First-principles data

Formula  Symmetry  System  Theory  Remark  Result
rhombohedral lanthanum orthoferrite  -  +2% [11-20] uniaxial strain, lateral dimensions fixed  SevenNet-0 (machine-learned potential)  doubtful: the cells may differ in a second way, such as a distortion that only some of them made, so their differences needn't come from the stated change  strain energy 3.858 meV/atom
NbCo2NiSi5  P3m1  +1.5% uniaxial strain along [1-100], other dimensions held  GFN1-xTB (tight binding)  -  strain energy 2.031 meV/atom; longitudinal stress in uniaxial tension (+) or compression (−) 2.761 GPa